Computed values

[BEEF-vdW, on RPBE's structures] Mo2Co3Si (P63/mmc), (0001) surface, slab: large: adsorption energy of NH3 by BEEF-vdW = -1.12 eV